amorphous HfO₂ with a surface fluorine density of 6.7 nm⁻², surface Hf atom (bonded to 3 O and 4 F, and to N of the adsorbate; 2.6 Å below the adsorbate-free surface's top heavy atom) beside intact adsorbed SiMe2(NMe2)2, coverage 0.84 per nm² / PBEsol ΔSCF on r2SCAN+rVV10 geometries (remark: its lab check passed, but had no case like this; one small patch, and a learned potential made the glass; the surface is metastable, as it has a lower form; less sure for a transition metal in a compound) / core-level Hf 4f7/2 binding-energy shift (relative to the substrate's own line) 0.76 eV